Calculated properties

Crystal & Case & Method & Remark & Result \\
\hline
Ni at the Σ9 (111)/(-1-15)[1-10] asymmetric tilt grain boundary in fcc Cu & substituting for Cu, 1.0 solute atoms per nm² & PBEsol + Landauer transport & the same calculation in r2SCAN missed its lab check on pure metals' clean boundaries; a lower structure may exist; the solute hardly binds there; the solute's site lies off the boundary plane; may not be converged & impurity-induced excess boundary resistance (resistance × area) 0.007 fΩ m²; area-normalized resistance 0.151 fΩ m²; average reflection probability R for electrons incident from the (111) grain 13.8 %; average reflection probability R for electrons incident from the (-1-15) grain 15.1 %; Landauer conductance per unit area 0.9609 ×10¹⁵ S/m² \\
O solute at the Σ9 (114)[1-10] STGB in bcc W & interstitial, 4.69 solute atoms/nm² & PBEsol + spin-orbit coupling + Landauer transport & the same calculation in r2SCAN missed its lab check on pure metals' clean boundaries; the solute changed the boundary's structure; the functionals differ widely on the added resistance; may not be converged & impurity-induced excess boundary resistance (resistance × area) -0.020 fΩ m²; area-normalized resistance 1.58 fΩ m²; average reflection probability R 56.0 %; Landauer conductance per unit area 0.3548 ×10¹⁵ S/m² \\